## HfPd6Au2 (C2/m, monoclinic)
r2SCAN results
states at the Fermi level: 0.33 per eV per atom